ωB97M-V//r2SCAN+rVV10 with a CCSD(T) cluster correction gives the etch step (*Si)2(*SiH)SiF + HF(g) + H2O(g) → (*Si)(*SiH)SiF2 + *SiH + H2O(g) (HF breaking the Si-Si back bond, with H2O as the proton's relay) on Si(100)-(2×1):H with one H on each dimer atom (lateral cell area of 1.18 nm²) (remark: not checked against measurements) a combined adsorption energy of the two reactant molecules before reaction (negative = exothermic) of -0.80 eV, a reaction energy ΔE = E(separated products) − E(separated reactants) of -0.79 eV, a reaction energy to the adsorbed products, referenced to the separated reactants, excluding desorption of -1.14 eV and a product desorption energy of 0.36 eV.

r2SCAN+rVV10 gives polar orthorhombic (Pca21) ZrO2 with Ti on 6.25% of the cation sites ((111) film at +2% biaxial strain, one quasi-random Zr30Ti2O64 cell, uniform polarization reversal with the polar and spacer layers swapping roles) (remark: this method missed its lab check; real films switch at far lower fields) a forward intrinsic coercive field (maximum-slope estimate from the switching path) of 7.1 MV/cm and an intrinsic coercive field from max. dE/dP along the path, backward switching of 6.7 MV/cm.